First-principles data

rev-vdW-DF2 gives a (100)-oriented surface of GaIr2LaGe in P4/nmm, #129 (thickness t = 6.3 Å) an electronic DOS in a window of about ±0.2 eV centered on the Fermi energy of 0.568 states/eV per atom.
PET-OMat-S (machine-learned potential) gives Sc5SiTe4 in I4/m, #87 (remark: without LO-TO splitting) a highest Γ-point phonon frequency of 363 cm-1.
PBEsol gives a Sn_Ga center (next to 1 Ga and 3 Ir) in Ga3IrSc3 in C2/m, #12 (1 of 18 replaced) an electronic DOS in a window of about ±0.4 eV centered on the Fermi energy of 0.700 states/eV per atom.
r2SCAN gives a C_i^0 center in RuNb3 in Fm-3m, #225 (cell size N_atoms = 32) a maximum displacement of a host atom from its unrelaxed position of 0.356 Å.
PBEsol gives an Al_Cd center (next to 1 S and 3 Te) in ordered Mg0.5Cd0.5S0.5Te0.5 in R3m, #160 (1 of 8 replaced) a theoretical largest gap near E_F of 0.775 eV and a theoretical energy gap between occupied and unoccupied states of 0.000 eV.
HISS gives a two-dimensional structure of TeSe2 in C2, #5 (3 monolayers) a theoretical minimum vertical band gap of 2.308 eV and a m_h* (harmonic average over directions) of 0.487 mₑ.
r2SCAN predicts that Nb2Ta5N7 in P-6m2, #187 has a lattice parameter a of 2.941 Å and a lattice constant c of 20.18 Å.
r2SCAN+rVV10 predicts that a H_i^0 center in ZrHfN2O in I4mm, #107 (25-atom supercell, referenced to the pure elements) has a ΔE_f of 1.8 eV.
HSE06 predicts that Sn2Pd9Pt in P4/mmm, #123 has an electronic DOS in a window of about ±0.4 eV centered on the Fermi energy of 0.531 states/eV per atom.
PET-MAD-S 1.6 (machine-learned potential) gives the (110) surface of Sr2Zn3 in Cmce (7.4 Å film) an E_surf of 0.6 J m⁻².
mBEEF predicts that a (10-10) film of Ta2NbP3 (about 10 Å thick ({11-20} on the underlying hexagonal axes), with Mo for the outermost Ta) has an electronic DOS in a window of about ±0.2 eV centered on the Fermi energy of 0.611 states/eV per atom.
PBEsol gives a Rh_Sn center in rock-salt SnTe in Fm-3m, #225 (1 of 16 replaced) a highest spin magnetic moment among all atomic sites of 0.323 μ_B.